Calculated properties

## Ba1 Cd1 Cs2 Hg1 S4 (Cm, monoclinic)
HSE06 results
remark: doubtful: it includes the strain energy of another functional's geometry
energy relative to the composition-weighted average of Cs2BaCd2S4 and Cs2BaHg2S4 in their C2/m forms: -0.742 meV/atom